First-principles data

With DFT-r2SCAN, we obtain for ScZr4Ni5Sn5 [R3m] a mean Bader charge (Sc) of 1.56 e, a mean Bader charge (Zr) of 1.56 e, a mean Bader charge (Ni) of -1.12 e and a mean Bader charge (Sn) of -0.44 e.
With DFT-r2SCAN, we obtain for monoclinic intermetallic Zr₅Al [Cm] a mean Bader charge (Zr) of 0.22 e and a mean Bader charge (Al) of -1.08 e.